First-principles data

formula  symmetry  system  experiment  method  remark  result
HfSSe  C2/m  at 1.5 GPa  -  PBE+D3(BJ)  -  lowest optical phonon at the zone centre (negative if imaginary) 56.96 cm⁻¹
HfWTi2O8  Cm  +1.5% uniaxial strain along [010]  -  DFT-LDA  -  calculated band gap 0.00 eV
In3GaP3As  Pmm2  +1.2% biaxial strain in the (001) plane  -  DFT (PBEsol)  -  lattice constant a 4.153 Å; lattice constant b 8.338 Å; lattice constant c 5.735 Å; density 4.866 g/cm³; mean distance to the nearest neighbour 2.480 Å; shortest distance from In to its first shell of neighbours 2.542 Å
Eu2OTe  R-3m  +2.4% uniaxial strain along [11-20]  -  MACE-MPA-0 (machine-learned potential)  -  energy relative to the unstrained cell 1.242 meV/atom; uniaxial stress, positive in tension 0.629 GPa
Mg4CdO5  I4/mmm  -  -  SevenNet-l3i5 (machine-learned potential)  -  elastic constant C44 84.09 GPa; Poisson's ratio (Hill average) 0.276; longitudinal speed of sound in a polycrystal 7.535 km/s; transverse speed of sound in a polycrystal 4.190 km/s; elastic Debye temperature 631.1 K
PbCdGeS4  I-4  -  -  GLLB-SC  -  calculated smallest direct gap 3.671 eV
Nb2ZrCN2  I4/mmm  -  -  DFT (PBEsol)  -  calculated band gap 0.00 eV
HfTi4N5  I4/m  +1% uniaxial strain along [001]  -  r2SCAN meta-GGA  -  density of states within about 0.2 eV of the Fermi level 0.415 states/eV per atom; energy relative to the unstrained cell 1.565 meV/atom; uniaxial stress, positive in tension 5.361 GPa
W2GeSi3  Amm2  +3% biaxial strain in the (100) plane  -  DFT (PBE)  -  volume 14.8 Å³ per atom
NbW2  P-3m1  -  -  DFT (PBEsol)  -  volume 16.2 Å³ per atom
CoNiCu4  R-3m  -  -  DFT (PBEsol)  -  lattice constant a 3.825 Å; lattice constant c 18.71 Å; density 7.811 g/cm³; mean distance to the nearest neighbour 2.339 Å
Cd2HgSSe2  I-4m2  -  -  revPBE+D3(BJ)  -  shear modulus (Hill average) 12.19 GPa; Young's modulus (Hill average) 34.01 GPa; elastic constant C11 75.65 GPa; elastic constant C12 37.06 GPa; elastic constant C13 49.35 GPa
hexagonal CdS  -  at 1 GPa  CdS (P63mc) at ambient pressure: a = 4.135 Å (300 K); CdS (wurtzite, P63mc) at ambient pressure: density 4.83 g/cm³  DFT (PBE)  -  lattice constant a 4.171 Å; lattice constant c 6.790 Å; density 4.689 g/cm³; mean distance to the nearest neighbour 2.550 Å; shortest distance from Cd to its first shell of neighbours 2.550 Å; longest distance from Cd to its first shell of neighbours 2.556 Å
Ta8C5  R-3m  -  -  MACE-MPA-0 (machine-learned potential)  -  volume 13.0 Å³ per atom
Pb2SnSe2Te  I4mm  -  -  GLLB-SC  -  electron effective mass 0.31 electron masses
W2PtNi  Pmmm  -  -  DFT (PBE)  -  lattice constant a 2.702 Å; lattice constant b 3.993 Å; lattice constant c 5.411 Å; density 17.68 g/cm³; mean distance to the nearest neighbour 2.631 Å; shortest distance from Ni to its first shell of neighbours 2.702 Å
cotunnite (PbCl2)  Pnma  +3% biaxial strain in the (001) plane  -  r2SCAN meta-GGA  -  longest distance from Pb to its first shell of neighbours 3.214 Å; strain normal to the (001) plane -2.582 %
Ga3Al2N5  Imm2  -  -  PBE+D3+SOC  doubtful  hole mass (harmonic mean over directions) 0.538 m_e
rhombohedral FeF3  -  +3.38% shear strain between [11-20] and [1-100]  -  MACE-MPA-0 (machine-learned potential)  -  energy relative to the unstrained cell 2.420 meV/atom; shear stress 1.586 GPa
InGaTe2  -  two-dimensional structure  -  DFT (PBE)  -  calculated smallest direct gap 1.270 eV
NaI  Fm-3m  -0.5% biaxial strain in the (111) plane  unstrained NaI (Fm-3m): band gap 5.89 eV  PBE0  -  calculated band gap 5.45 eV
In4AlAs5  Cm  +3% uniaxial strain along [010]  -  DFT (PBEsol)  -  energy relative to the unstrained cell 5.471 meV/atom; uniaxial stress, positive in tension 2.162 GPa
NbMoN2  P-3m1  -  -  PET-MAD-S 1.6 (machine-learned potential)  -  formation energy -0.83 eV per atom
Sn2Ge3Si3  Cm  -  -  MACE-MPA-0 (machine-learned potential)  -  formation energy 0.07 eV per atom